Calculations on MgTiCu2 (No. 225) with r²SCAN yield a bare plasma frequency ωpl of 4.32 eV, a Fermi velocity vF (rms) of 4.53 ×10⁵ m/s and a product of electrical resistivity ρ and carrier mean free path λ of 12.7 ×10⁻¹⁶ Ω m².

Calculations on NbGaSb (No. 129) with r²SCAN yield a volume-normalised absorption cross-section of a small spherical particle in water over 400–700 nm of 8.4 μm²/μm³ and a volume-normalised absorption cross-section of a small spherical particle in water over 700–1350 nm of 6.5 μm²/μm³.

With r²SCAN, we obtain for Ti6CN5 (No. 12) a Bader volume averaged over Ti sites of 7.7 Å^3, a Bader volume averaged over C sites of 11.9 Å^3 and a Bader volume averaged over N sites of 11.4 Å^3.

With r2SCAN shifted to the HSE06 gap, we obtain for LiPbSbS3 (No. 11) an index of refraction at 589 nm for light polarized 33° from the c-axis of 3.44, an index of refraction at 589 nm along a principal axis tilted 21° from a of 4.02 and a b-axis refractive index at 589 nm of 4.66.

Calculations on La2YMg5 (No. 139) with r²SCAN yield a shortest Mg–Mg distance of 3.19 Å, a nearest-neighbour bond length d(Y–Mg) of 3.19 Å and a nearest-neighbour bond length d(La–Mg) of 3.35 Å.

Calculations on Ru3Be17 (No. 204) with r²SCAN yield a volume of 9.0 Å³/atom.

Calculations on Sr2Ag4Zn3In (No. 115) with r²SCAN yield an avg. Bader charge (Sr) of 1.41 e, an avg. Bader charge (Ag) of -0.66 e, an avg. Bader charge (Zn) of -0.07 e and an avg. Bader charge (In) of 0.03 e.

Calculations on SrCuAl (No. 12) with r²SCAN yield an intensity reflection coefficient at 450 nm of 52 %, an intensity reflection coefficient at 550 nm of 57 %, an intensity reflection coefficient at 633 nm of 62 % and an intensity reflection coefficient at 650 nm of 62 %.

With r2SCAN+rVV10, we obtain for Y3C (No. 71) a N(EF) of 0.65 per eV per atom.

Calculations on Sr2NpZrO6 (No. 12) with r2SCAN shifted to the HSE06 gap yield a b-axis refractive index at 589 nm of 1.99, an index of refraction at 589 nm along a principal axis tilted 16° from a of 1.99 and an index of refraction at 589 nm for light polarized 19° from the c-axis of 2.01.

Calculations on GaPuCl5 (No. 15) with HSE yield a computed band gap of 0.87 eV.

With r²SCAN, we obtain for Hf2(PO4)2(SO4) (No. 9) a bulk modulus K of 78 GPa.

Calculations on NbNiCuAl (No. 216) with r²SCAN yield an intensity reflection coefficient at 450 nm of 46 %, an intensity reflection coefficient at 550 nm of 51 %, an intensity reflection coefficient at 633 nm of 51 % and an intensity reflection coefficient at 650 nm of 51 %.

Calculations on La3Os2O10 (No. 12) with r²SCAN yield a number of electrons in occupied 2p states per O atom of 4.8 and a centre of gravity of the occupied O 2p states with respect to the top of the valence band of -3.57 eV.

With r2SCAN+rVV10, we obtain for K2ZnSbH (No. 11) a splitting of the top two valence bands of 0.00 eV.

Calculations on PaUTi2O8 (No. 1) with r2SCAN+U yield a volume of 12.1 Å³/atom.

Calculations on C18H14N2O3 (No. 2) with r2SCAN+rVV10 yield an electron DOS mass mde of 9.1 m_e, an effective conduction band density of states (300 K) of 6.9e+20 cm⁻³, an energy offset of the second conduction band from the first of 0.01 eV, a hole eff. mass of 12 m_e, a mdh* of 12 m_e and a Nv at 300 K of 1e+21 cm⁻³.

With HSE, we obtain for Ce4HfO10 (No. 166) a computed band gap of 3.15 eV.

With r²SCAN, we obtain for LaCoNiSi2 (No. 119) a bulk modulus K of 121 GPa.

Calculations on LaAgAl (No. 12) with r²SCAN yield a bare Drude plasma energy of 3.30 eV, a minimum unscreened plasma energy over polarizations of 2.59 eV, a lowest plasmon frequency of 11.64 eV, a LSPR quality factor −ε′/ε″ (λ = 633 nm) of 0.12, a percentage of solar radiation absorbed by an opaque slab of 43 % and a VLT (10 nm film) of 26 %.

Calculations on CeGdO2Te (I4mm) with r²SCAN yield an electron DOS mass mde of 4.3 m_e, an effective conduction band density of states (300 K) of 2.2e+20 cm⁻³, an energy of the next same-spin conduction band above the lowest conduction band of 0.10 eV, a hole eff. mass of 25 m_e, a mdh* of 15 m_e and a Nv at 300 K of 1.4e+21 cm⁻³.

With r²SCAN, we obtain for K2NaGaO3 (No. 67) an electron effective mass m* of 0.39 m_e.

Calculations on RbNa2Au3P2 (No. 166) with r²SCAN yield an energy above the hull (EAH) of 13 meV atom⁻¹, a cohesive energy of 3.01 eV/atom, a theoretical density of 6.81 g/cm3 and a formation energy per atom including spin-orbit coupling of -0.516 eV/atom.

With r²SCAN, we obtain for LiCe2AgO2Te2 (No. 115) an energy above the hull (EAH) of 4 meV atom⁻¹, a cohesive energy of 5.07 eV/atom, a theoretical density of 6.57 g/cm3 and a formation energy per atom including spin-orbit coupling of -2.242 eV/atom.